Simulation summary

IrIn2O6 [No. 58], neutral V_O (next to 1 Ir), 36-atom cell by DFT (PBEsol) → average DOS within approximately ±0.4 eV of the Fermi level 0.556 states/eV per atom